Q: What does r2SCAN give for 197Au Mössbauer spectroscopy of AuNbTa (P2_1/m)?
A: The quadrupole splitting (QS) at the Au site is 0.72 mm/s, the EFG V_zz (Au) is 6.76 ×10²¹ V/m² and the electric field gradient asymmetry η at the gold nucleus is 0.22.

Task: estimate the r2SCAN result for the 193Ir Mössbauer spectrum of Tc3Ir (P63/mmc).
Answer: quadrupole splitting (QS) at the Ir site -0.90 mm/s, EFG V_zz (Ir) -5.83 ×10²¹ V/m² and electric field gradient asymmetry η at the iridium nucleus 0.00